Calculated properties

Within r²SCAN+rVV10, SiMe3(NHSiMe3) adsorbed on fluorinated bixbyite Y2O3(111), with 3.1 bridging F per nm² (adsorbed without dissociation, 0.52/nm²) is found to have a shortest bond from adsorbate N to surface Y of 2.99 angstrom, a shortest bond from adsorbate C to surface Y of 2.86 angstrom, a shortest bond from adsorbate H to surface Y of 2.45 angstrom, a largest change in d(Si–N) from the free to the adsorbed molecule of 0.048 angstrom and a largest change in d(N–H) from the free to the adsorbed molecule of 0.015 angstrom.